{"compound": "α-cristobalite SiO₂(101) surface with 4.9 single silanols/nm²", "system": "etch step (*O)2TiF2 + HF(g) + H2O(g) → (*O)TiF3 + *OH + H2O(g) (HF breaking the Ti-O back bond, with H2O as the proton's relay; once the site has reacted with 1 HF; Ti in place of the reacting Si atom; the site also has a dative bond to *OH), 1.63 nm² cell", "method": "r2SCAN+rVV10", "remark": "not checked against measurements; the path runs on past a lower adduct", "overall reaction energy (isolated reactants to isolated products) [eV]": -0.49, "E(adsorbed products) − E(separated reactants) [eV]": -0.98, "desorption energy of the gas-phase product [eV]": 0.49}
{"compound": "elementary step MoI₂(ads) + H(ads) → MoI(ads) + HI(ads) on tetragonal MoSi₂(110) (Mo/Si termination)", "method": "r2SCAN+rVV10//rev-vdW-DF2", "remark": "this method puts whole depositions too far uphill", "reaction energy relative to isolated adsorbed species, without coadsorbate interactions [eV]": 1.97}
{"compound": "reaction Ru(C6H6)(chd)* → Ru(chd)* + C6H6* on Ru(10-11)", "system": "chd: 1,3-cyclohexadiene", "method": "optB88-vdW//rev-vdW-DF2", "remark": "this method puts whole depositions too far uphill; an adsorbate's ring lies on the surface, and has nearly left its metal", "reaction energy relative to isolated adsorbed species, without coadsorbate interactions [eV]": -3.18}
{"compound": "the reaction CH3C(CH3)NCCH2* → CH3CCH3* + CH2CN* on Al/Cu-terminated η2-CuAl(001) (axes b < c < a)", "method": "r2SCAN+rVV10//rev-vdW-DF2", "remark": "not checked against measurements", "reaction energy relative to isolated adsorbed species, without coadsorbate interactions [eV]": -0.19}
{"compound": "Ir(CH₂CH)(C₂H₄)* → Ir(CH₂CH)* + C₂H₄* on Ir(100)", "method": "RPBE//rev-vdW-DF2", "remark": "this method puts whole depositions too far uphill", "reaction energy relative to isolated adsorbed species, without coadsorbate interactions [eV]": 0.36}
{"compound": "Si₂N₂O glass", "system": "reaction Si-N + CH3OH → Si-OCH3 + H-N of one molecule with one Si-N bond, lowest found in a search over such bonds", "method": "rev-vdW-DF2 on r2SCAN+rVV10 geometries", "remark": "the same calculation in r2SCAN+rVV10 missed its lab check on reaction energies; a learned potential made the glass; the attacked bond doesn't fully break", "ΔEr with respect to the isolated gas molecule and the empty glass host (exothermic if < 0) [eV]": -0.60}
{"compound": "(110) MgF₂ surface", "system": "ligand transfer F* + AlCl(CH3)2 → Cl* + AlF(CH3)2, which hands Cl to a top Mg atom (originally bonded to 5 F), 1.58 nm² cell", "method": "RPBE//r2SCAN+rVV10", "remark": "not checked against measurements; the ligand ends on another atom", "reaction energy from the most strongly bound state found to the separated products [eV]": 1.18}
{"compound": "the reaction Mo(N(CH3)2)3(NH3)* → Mo(HN(CH3)2)(N(CH3)2)2(NH2)* on Mo/N-terminated β-Mo2N(001)", "method": "optB88-vdW//rev-vdW-DF2", "remark": "this method puts whole depositions too far uphill", "reaction energy relative to isolated adsorbed species, without coadsorbate interactions [eV]": -0.65}
{"compound": "SiCl₃I* dissociation to SiCl₃* and I* on NiSi(010) with mixed Ni/Si termination (indexed with b < a < c)", "method": "RPBE//rev-vdW-DF2", "remark": "not checked against measurements", "reaction energy relative to isolated adsorbed species, without coadsorbate interactions [eV]": -1.03}
{"compound": "Si(111) capped by a monolayer of H, one on each topmost Si", "system": "etch step (*Si)2SiI2 + I(g) → (*Si)SiI3 + *Si• (I• breaking the Si-Si back bond; once the site has reacted with 1 HI), 1.15 nm² cell", "method": "RPBE//r2SCAN+rVV10", "remark": "not checked against measurements; the path was followed in a higher electronic state; without the halogen atom's spin-orbit coupling", "reaction energy relative to the separated reactants [eV]": -0.08}
{"compound": "reaction (MeCp)* → cyclo[C(CH3)CHCCHCH]* + H* on Al-terminated D023-ZrAl3(110)", "method": "rev-vdW-DF2", "remark": "not checked against measurements", "reaction energy relative to isolated adsorbed species, without coadsorbate interactions [eV]": 0.31}
{"compound": "the reaction ZrF4* + SiH3* → ZrF3* + SiH3F* on Si-terminated ZrSi2(021) (axes c < a < b)", "method": "RPBE//rev-vdW-DF2", "remark": "this method puts whole depositions too far uphill", "reaction energy relative to isolated adsorbed species, without coadsorbate interactions [eV]": 0.53}